Computed values

We ran HSE06 on Ga on Si's site next to Ga on Si's site in 4H-SiC [P63mc] (4H polytype, charge -1, spin 1/2, on the hexagonal site of Si and the hexagonal site of Si, about Cs symmetry, nucleus: C with 4 Si at 1.87 to 1.89 Å, 2.99 Å from the atom with the most spin, mean of 2 alike) and found that its ¹³C hyperfine tensor eigenvalue with the smallest absolute value is -0.06 MHz, its ¹³C hyperfine principal value A2 (intermediate in magnitude) is -0.52 MHz, its ¹³C hyperfine tensor eigenvalue with the largest absolute value is 9.04 MHz and its part of the ¹³C hyperfine constant a_iso due to core-electron spin polarization is -3.44 MHz.

We ran HSE06 on Be on C's site next to O on C's site in C [Fd-3m] (charge +1, spin 1/2, about Cs symmetry, nucleus: C with 4 C at 1.53 to 1.55 Å, 4.02 Å from the atom with the most spin, mean of 2 alike) and found that its ¹³C hyperfine tensor eigenvalue with the smallest absolute value is 3.22 MHz, its ¹³C hyperfine principal value A2 (intermediate in magnitude) is 3.37 MHz, its ¹³C hyperfine tensor eigenvalue with the largest absolute value is 14.0 MHz and its part of the ¹³C hyperfine constant a_iso due to core-electron spin polarization is -3.39 MHz.